compound; space group; system; method; remark; substitution energy [eV]
Al1 Ga2 In3 Sb6; Pm; arsenic substitutional on antimony (As_Sb) (next to 1 Ga and 3 In), substitution level 1/12; DFT (LDA); doubtful: it includes the strain energy of another functional's geometry; -0.21